Calculated properties

crystal; symmetry; case; functional; remark; result
ZnCdTe₂; R3m; -; PET-MAD-S 1.6 (machine-learned potential); -; volume per atom 31.8 A^3/atom
Mn2CoNi; P2/m; -; SevenNet-l3i5 (machine-learned potential); without LO-TO splitting; highest-frequency Γ mode without LO–TO splitting 385 cm⁻¹
NbTaC₂; R3̄m; -; rSCAN; -; "DOS within ~0.2 eV of EF 0.316 states/eV per atom; Fermi-surface average of vF 8.075 10⁵ m/s"
SnHfO₄; P4̄m2; -; vdW-DF-cx; doubtful: it includes the strain energy of another functional's geometry; formation energy -2.64 eV per atom
Ta3Ge4Si2; C222; +2% uniaxial strain along [001], other dimensions held; r²SCAN; -; "average nearest-neighbour interatomic distance 2.638 Å; shortest Ta–neighbor distance in the first coordination shell 2.651 Å; maximum first-shell Ta–neighbour separation r_max 2.900 Å"
SnGe₂WO₈; Cmm2; -; PET-MAD-S 1.6 (machine-learned potential); -; lowest optical phonon frequency at Γ (imaginary shown as negative) 137.0 cm⁻¹
ReSnS₂Se₂; P3m1; -; PBE+D3(BJ); -; "unit-cell edge length a 3.488 Å; unit-cell edge length c 11.88 Å; theoretical density 6.989 g/cm³; average nearest-neighbour interatomic distance 2.548 Å"
W3MoSe8; Imm2; -1% biaxial strain in the (010) plane; PBE+D3(BJ); -; "E(ε) − E(0) 3.013 meV/atom; mean in-plane normal stress in the tension-positive convention -2.389 GPa"
FeMnGd₃C₆; P6₃/m; -; PBE+U; -; net magnetic moment μ 1.75 μ_B/atom
SnSi3O8; P3; -3% biaxial strain in the (0001) plane; PBEsol; -; "unit-cell edge length a 5.044 Å; unit-cell edge length c 9.110 Å; theoretical density 2.738 g/cm³; average nearest-neighbour interatomic distance 1.643 Å; shortest O–neighbor distance in the first coordination shell 1.609 Å; maximum first-shell O–neighbour separation r_max 1.630 Å"
Ti₂CaBaO₆; P4/mmm; +1.8% [110]/[001] shear strain; r2SCAN+D3(BJ)-ATM; doubtful; harmonic mean of the directional hole effective masses 1.208 m_e
rock-salt GeC; Fm-3m; -; LDA; without LO-TO splitting; highest-frequency Γ mode without LO–TO splitting 194 cm⁻¹